Computed values

- ZnO, vanadium on the zinc site, charge +2, spin 1/2, about Cs symmetry, nucleus: V with 4 O at 1.80 to 1.82 Å, part of the defect and with the most spin: r2SCAN on HSE06 geometries (remark: transition-metal guests' couplings missed their lab check; the orbital term is left out, and may be large) b(⁵¹V) (A∥ = a + 2b) -97.4 MHz
- low quartz (SiO2), vanadium on the silicon site, charge 0, spin 1/2, about C2 symmetry, nucleus: V with 4 O at 1.76 to 1.77 Å, part of the defect and with the most spin: DD-PBE0 on HSE06 geometries (remark: transition-metal guests' couplings missed their lab check; the orbital term is left out, and may be large) b(⁵¹V) (A∥ = a + 2b) -100 MHz